At the harmonic transition-state theory on rev-vdW-DF2 level, the reaction Mo((CH3)3CN)(N(CH3)2)* → Mo((CH3)3CN)* + N(CH3)2* on Mo/N-terminated β-Mo2N(001) (remark: this method missed its lab check on barriers; the program warned about an electronic state) shows a log10 of the forward rate constant in s⁻¹ at 200 °C of -0.5, a log10 of the forward rate constant in s⁻¹ at 300 °C of 1.8, a log10 of the forward rate constant in s⁻¹ at 400 °C of 3.5 and a log10 kb (s⁻¹ per site, unit coverages) at 300 °C of 11.5.
At the ωB97M-V//r2SCAN+rVV10 level, atomic N adsorbed on amorphous SiO2 with 2.1 OSiMe3 and 2.1 OH per nm² (coverage 0.69 per nm², reacted: CH3N (with CH3 from the surface, on Si)) (remark: not checked against measurements; one small patch, and a learned potential made the glass; the surface is metastable, as it has a lower form; other products may be lower) shows an adsorption energy of the reacted state relative to the gas-phase molecule (negative if exothermic) of -3.18 eV.
At the PBEsol level, rutile TiO2 ((110) film clamped to the lattice of RuO2, space group Cmm2, the ideal rutile cell's axes a ≤ b, single domain at 0 K and fixed strain) (remark: the same calculation in r2SCAN+rVV10 missed its lab check; the cell is polar, so this may be a frozen ferroelectric's response; undoped rutile TiO2 comes out much too soft) shows an average static dielectric constant of 98.3, a static relative permittivity along the film normal of 144, an εa(0) of 112, a b-axis static dielectric constant of 112 and a static permittivity parallel to the c axis of 71.8.
At the r2SCAN+rVV10//rev-vdW-DF2 level, cyclo[CH(O)CHCHCHCH]_ad → CHCHCHCHCHO_ad on the (0001) surface of Co (remark: not checked against measurements) shows a reaction energy with each species adsorbed separately of 0.03 eV.
At the transition-state theory on HSE06-D3(BJ)//r2SCAN+rVV10 level, H2O adsorbed on a full inhibitor layer of acetylacetone (enol) (bound by Hacac + NH2* → C5H7O2* + NH3; 3.4 per nm²) on amorphous Si3N4, surface groups: 4.3 NH2/nm² + 4.3 NH/nm² (1.16 nm² cell, gas at 10 Pa) (remark: r2SCAN+rVV10 missed its lab check on layers' densities and losses; one patch of a glass that a learned potential made; the slab has a lower form) shows a log10(θ) at adsorption-desorption equilibrium for the intact molecule, 250 °C, reactions ignored of -8.1.
At the transition-state theory on HSE06-D3(BJ)//r2SCAN+rVV10 level, the reaction O-H* + HfCp(NMe2)3 → O-Hf(C5H5)(NMe2)2* + HNMe2 (HfCp(NMe2)3 = (cyclopentadienyl)tris(dimethylamido)hafnium) at a full inhibitor layer of aniline (bound by aniline + OH* → C6H6N* + H2O; 4.2 per nm²), less one molecule per cell, on amorphous HfO2 with 6.7 OH/nm² (1.19 nm² cell, gas at 10 Pa) (remark: not checked against measurements; a surface atom is drawn up, over an unknown barrier; an unconfirmed saddle; one patch of a glass that a learned potential made; with estimated vibrations) shows an Arrhenius parameter Ea for the rate constant from the adsorbed state at 250 °C of 1.69 eV, a log10 of the forward rate constant from the adsorbed state (s⁻¹) at 250 °C of -6.1, a log10 of the back-reaction rate constant in s⁻¹ at 250 °C of 11.4 and a log10 of the reactive uptake coefficient at 250 °C of -17.6.
At the transition-state theory on r2SCAN+rVV10 level, the reaction O-H* + Ru(PhEt)(Et-chd) → O-Ru(PhEt)(Et-chd·H)* (Ru(PhEt)(Et-chd) = (1-ethyl-1,4-cyclohexadiene)(ethylbenzene)ruthenium) on amorphous Ta2O5 with 4.7 OH/nm² (1.27 nm² cell, gas at 10 Pa) (remark: this method missed its lab check on sticking probabilities; a lower path may exist; a structure isn't fully relaxed; one patch of a glass that a learned potential made; the path runs on past a lower product; the product can fall back, so it assumes a further step that takes 1 s; the slab has a lower form; with estimated vibrations) shows a log10 of the net rate per site in s⁻¹ at 150 °C, ignoring competing reactions of -6.6, a log10 of the net rate per site in s⁻¹ at 250 °C, ignoring competing reactions of -7.0, a log10 of the net rate per site in s⁻¹ at 350 °C, ignoring competing reactions of -8.4 and a log10 of the net rate per site in s⁻¹ at 450 °C, ignoring competing reactions of -9.4.
At the optB88-vdW on rev-vdW-DF2 geometries level, an ordered monolayer of the phosphonic acid C10H6F17O3P (R-PO(OH)2 → RPO3* + H2, R = 1H,1H,2H,2H-perfluorodecyl) on bare TiN(100) (3.2 molecules per nm², 2 per cell) (remark: not checked against measurements) shows a ΔE_rxn per molecule (vs uncoated surface + gas, negative if favourable) of -4.44 eV.
At the ωB97M-V/SMD//B3LYP-D4 with 12 explicit outer waters plus a DLPNO-CCSD(T) correction found without them level, the aqueous equilibrium [In(H2O)6]³⁺ + C2H8N2 ⇌ [In(C2H8N2)(H2O)4]³⁺ + 2 H2O (ligand, in any protonation state: ethylenediamine) (remark: the same calculation in ωB97M-V/SMD missed its lab check; the method's mean absolute error on like measurements is 2.3 log units; a structure keeps a stray imaginary mode) shows a log K for binding at 25 °C of 13.8.
At the scalar-relativistic ωB97M-V level, a pair of neutral Mg and Co atoms in vacuum (lowest electronic state found, head-on collision, by centre-of-mass energy) (remark: not checked against measurements) shows a r_min(E = 1 eV) of 1.981 Å, a r_min(E = 3 eV) of 1.739 Å, a r_min(E = 10 eV) of 1.408 Å, a r_min(E = 30 eV) of 1.127 Å, a r_min(E = 100 eV) of 0.871 Å and a r_min(E = 300 eV) of 0.642 Å.
At the HSE06 level, a nitrogen dopant on an oxygen site paired with a vacant indium site in bixbyite indium(III) oxide (in its lowest form at each charge) (remark: not checked against measurements) shows a relaxation volume in charge state 0 of 3.2 Å³.
According to harmonic transition-state theory on optB88-vdW//rev-vdW-DF2, the reaction Ru(cymene)(chd)* → Ru(cyclo[CH2CHCHCHCHCH])(cymene)* + H* on Ru(0001) precovered with 3.8 NH per nm² (1.59 nm² cell, chd: 1,3-cyclohexadiene, cymene: p-cymene) (remark: the same calculation in rev-vdW-DF2 missed its lab check on clean surfaces' barriers; may be too fast, as any rise to the separated fragments isn't counted) has a log10 of the forward rate constant in s⁻¹ at 200 °C of 2.8, a log10 of the forward rate constant in s⁻¹ at 300 °C of 4.6 and a log10 of the forward rate constant in s⁻¹ at 400 °C of 5.8.
According to r2SCAN ΔSCF on r2SCAN+rVV10 geometries, a surface Si atom (bonded to H and 2 Si, and to O of the adsorbate; 0.3 Å above the adsorbate-free surface's top heavy atom) beside reacted MoO2Cl2 (split into Cl2MoO (on H and Si) and O (on Si)) on Si(111), with one H on each top Si atom (coverage 0.87 per nm²) (remark: its lab check passed, but had no case like this; other products may be lower) has a Si 2p3/2 core-level binding energy (CLBE, from the surface's pre-adsorption vacuum level, aligned to one measured peak) of 104.96 eV, a ΔEB(Si 2p3/2) relative to the substrate line of 0.97 eV, an initial-state component of the Si 2p3/2 binding energy shift with respect to the substrate line of 0.43 eV and a final-state contribution to the Si 2p3/2 core-level shift relative to the substrate peak of 0.54 eV.
At the DD-r2SCAN level, interstitial N in wurtzite GaN in P63mc (net spin 2 μB at charge +1 and 1 μB at charge 0) (remark: from an extrapolated curve; such barriers missed their lab check, and real ones can be far lower) shows a classical barrier to hole trapping by the defect in charge state 0, from configuration-coordinate curves of 0.41 eV.
At the r2SCAN on r2SCAN+rVV10 geometries level, one H2 molecule in carbon-doped oxide (SiCOH) with one CH3 for every three Si (amorphous Si30C10O55H30 model) (remark: not checked against measurements; the glass is a bond-switching model; in some cells the gas only turns or shifts at the saddle, or the top is approximate, as no saddle converged) shows a median Ea for permeation (highest transition state on the easiest route through the glass vs. the free gas, n = 5 cells) of 0.24 eV and a median diffusion barrier over 5 cells (highest point on the lowest-barrier path through the glass, relative to the lowest-energy site) of 0.27 eV.
According to scalar-relativistic MP2, an isolated pair of neutral Zn and Mo atoms (lowest electronic state found, spin-unrestricted) (remark: unlike r2SCAN's) has a net number of unpaired spins at a separation of 0.3 Å of 0.00, a net number of unpaired spins at a separation of 1.5 Å of 2 and a net number of unpaired spins at a separation of 1.6 Å of 2.